Calculated properties

Within LDA, wurtzite AlN co-doped with Mg (16.7% of cation sites) and Zr (16.7% of cation sites) ((0001) epitaxial film, -2% biaxial strain, alloy modeled by one Al<sub>32</sub>Mg<sub>8</sub>Zr<sub>8</sub>N<sub>48</sub> SQS) (remark: not checked against measurements) is found to have a c-axis longitudinal speed of sound under open-circuit conditions of 8.90 km/s. a substrate-free ZrO<sub>2</sub> film with a thickness of 2 cation layers, cut parallel to the (100) plane of the polar Pca21 crystal (polarization along c, H<sub>2</sub>O adsorbed on both sides, 2 per side per 26 Å² surface cell) was studied in r²SCAN+rVV10 (remark: the same calculation in HSE06 missed its lab check; sensitive to the arrangement of H; the k-mesh can miss a band edge), where its average bulk-referenced IP of the two surfaces equals 6.14 eV. the aqueous cleavage of the Sb-O bond of Sb(OH)2-OSb(OH)2 (a cluster model of the native oxide of a III-V compound of Sb) by water (3 additional explicit water molecules, pure water, associative mechanism) was studied in ωB97M-V/SMD//B3LYP-D4 (remark: this method missed its lab check), where its IM3 adduct electronic energy (vs. free reactants) equals -31.5 kJ mol⁻¹ and its electronic energy change from the isolated reactants to the product complex equals -32.0 kJ mol⁻¹. Within r²SCAN+rVV10, t-phase Hf<sub>0.5</sub>Zr<sub>0.5</sub>O<sub>2</sub> (P42/nmc) with 3.12% Sr (cation-site basis) and 1.56% compensating O vacancies (O-site basis) (coherent with the (111) plane of the polar phase at -1% biaxial strain, in its own most stable orientation, one SQS supercell (Zr<sub>16</sub>Hf<sub>15</sub>SrO<sub>63</sub>)) (remark: the tetragonal cell is distorted, and is tetragonal only on average) is found to have a mean q<sub>B</sub>(Sr) of 1.59 e, a mean q<sub>B</sub>(Hf) of 2.73 e, a mean q<sub>B</sub>(Zr) of 2.69 e and a mean q<sub>B</sub>(O) of -1.36 e. the Mo(CO)4 adsorbate on the mixed molybdenum/nitrogen termination of beta-Mo2N(001) was studied in r²SCAN+rVV10//rev-vdW-DF2 (remark: the same calculation in rev-vdW-DF2 missed its lab check; a bond is so stretched that an adsorbate may be little more than its pieces; a ligand is bound by another atom than usual), where its E<sub>f</sub> (vs. Mo(s), CH<sub>4</sub>(g), H<sub>2</sub>O(g), H<sub>2</sub>(g)) equals 5.50 eV. The initial uptake of tricarbonyl(trimethylenemethane)ruthenium after the inhibitor acetylacetone (enol) (100 Pa; a full layer wherever it stays) on bare Ru(0001) versus hydroxylated monoclinic ZrO<sub>2</sub>(-111), with 4.5 bridging OH per nm² (under 10 Pa of precursor) was studied in transition-state theory on rev-vdW-DF2//r²SCAN+rVV10 (no better than guessing on published processes) (remark: this method missed its lab check on sticking probabilities; first steps on ideal surfaces, not a film's selectivity; this approach missed its lab check on selectivity; uptake on Ru(0001) is rough; uptake on ZrO2 may be too low), where its log10 of the uptake rate ratio of Ru(0001) to ZrO<sub>2</sub> at 150 °C equals 31.4, its log10 of the uptake rate ratio of Ru(0001) to ZrO<sub>2</sub> at 250 °C equals 25.3 and its log10 of the uptake rate ratio of Ru(0001) to ZrO<sub>2</sub> at 350 °C equals 21.2. Within rev-vdW-DF2, the reaction MoN* → Mo* + N* on Mo(111) is found to have a d(Mo–N) at the transition state for the bond being cleaved of 2.86 Å, an abs(ν<sub>imag</sub>) at the TS, rigid slab of 201 cm-1, a transition-state net Bader charge of the adsorbate of -1.16 e and a zero-point energy correction to the forward activation energy of -0.02 eV. Within HSE06//r²SCAN+rVV10, a rearranged form of amorphous SiO2 with free OH, after adsorbing 4.1 HCl per nm² (1.45 nm² cell) (remark: a rebuilt layer, which a real surface needn't reach; one patch of a glass that a learned potential made) is found to have a vacuum-referenced VBM of the slab's upper half of -9.02 eV and a vacuum-referenced CBM projected on the upper half of the slab of -1.88 eV. Interstitial W in HfZrO4 (Cmmm) was studied in r²SCAN with HSE06 band edges (remark: a lower state may be missing; spin-orbit coupling matters here, and is left out; less sure for a partly filled d or f shell; the carriers may be the host's own; a charge may not be stable; the host's gap may be too narrow), where its (2-/4-) level relative to the valence band maximum equals 4.88 eV and its (2-/4-) level's depth below the conduction band minimum equals 0.42 eV. Within harmonic transition-state theory on optB88-vdW//rev-vdW-DF2, AlH<sub>2</sub>(acac)* → AlH<sub>2</sub>* + acac* on Ru(0001) (acac: acetylacetonate) (remark: the same calculation in rev-vdW-DF2 missed its lab check on barriers) is found to have a log10 k<sub>fwd</sub> (s⁻¹) at 200 °C of -6.7, a log10 k<sub>fwd</sub> (s⁻¹) at 300 °C of -3.4, a log10 k<sub>fwd</sub> (s⁻¹) at 400 °C of -1.1, a log10 of the reverse rate constant in s⁻¹ at 300 °C, per site at unit coverages of 7.5 and a common logarithm of the reaction probability per molecule striking the surface from the gas at 300 °C of 0.0. A substitutional Rh impurity at the Si site in nickel monosilicide (Pnma) was studied in RPBE (remark: not checked against measurements), where its ΔE<sub>f</sub> relative to the most stable Rh site (Ni-rich limit set by E<sub>f</sub> = 0 for a native defect) equals 0.96 eV, its ΔE<sub>f</sub> relative to the most stable Rh site (Si-rich limit set by E<sub>f</sub> = 0 for a native defect) equals 4.70 eV and its ΔE<sub>f</sub> relative to the most stable Rh site (midpoint chemical potentials) equals 2.83 eV. Within transition-state theory on optB88-vdW//r²SCAN+rVV10, the reaction Ru(tmm)(CO)3 → Ru(tmm)(CO)2* + CO* (Ru(tmm)(CO)3 = tricarbonyl(trimethylenemethane)ruthenium) at a full inhibitor layer of butanethiol (bound by BuSH → C4H9S* + ½ H2; 5.6 per nm²) on TiN (100), bare (1.78 nm² surface unit cell, gas-phase pressure of 10 Pa) (remark: not checked against measurements; from a constrained structure, not a true saddle; its electronic state is in doubt; the final products' energy is unknown; the inhibitors move aside, over an unknown barrier; the reference layer relaxed to a lower form; with estimated vibrations) is found to have a log10 of the net rate per site in s⁻¹ at 150 °C, ignoring competing reactions of -67.5, a log10 of the net rate per site in s⁻¹ at 250 °C, ignoring competing reactions of -55.1 and a log10 of the net rate per site in s⁻¹ at 350 °C, ignoring competing reactions of -46.6. the gas-phase DEA channel W(CO)<sub>3</sub> + e⁻ → W(CO)<sub>2</sub>⁻ + CO was studied in r²SCAN-D4//ωB97X-D3(BJ) (remark: not checked against measurements), where its thermochemical threshold at 0 K equals 1.40 eV. Within r²SCAN+rVV10 with HSE06 band edges, a substitutional vanadium impurity at the W site in 2H-tungsten diselenide (P6<sub>3</sub>/mmc) (under the most favourable growth conditions for the dopant, Δμ_V = -2.57 eV and Δμ_W = -1.82 eV relative to the elemental phases) (remark: not checked against measurements) is found to have a defect formation energy at the valence band maximum (q = -1) of 0.67 eV and a formation energy with the Fermi level at midgap of -0.08 eV. Within rev-vdW-DF2, Si-terminated IrSi(011) with subsurface interstitial H (axes b < a < c, the most weakly bound atom of an adsorbed layer of 10.2 H atoms/nm² (8 per cell), with the others left on the surface, most stable site up to 2.15 Å deep) (remark: this method missed its lab check on pure metals) is found to have a relative energy (on-surface hydrogen taken as zero) of 1.29 eV. Within r²SCAN with half a core hole, an O atom (neighbours Zn at 1.87 Å (which has 4 O), Zn at 1.94 Å (4 O), In at 2.03 Å (5 O)) in InGaZnO<sub>4</sub> (amorphous, quench rate = 270 K/ps) (defect-free quenched configuration #3, spectral broadening 1 eV, measured ZnO peak used as the energy calibration standard) (remark: such values missed their lab check; a learned potential made the glass) is found to have an oxygen K-edge XAS onset (0.25 Mb cross-section threshold) of 531.47 eV, a centre of gravity of the oxygen K-edge X-ray absorption spectrum over 528–548 eV of 538.75 eV, a photon energy of the 1st of 4 absorption maxima at the oxygen K edge of 534.3 eV, a photon energy of O K-edge absorption peak 2 of 4 of 536.6 eV, an O K-edge XANES peak position (peak 3 of 4) of 539.5 eV and an energy of the 4th of 4 peaks in the oxygen K-edge X-ray absorption spectrum of 545.3 eV.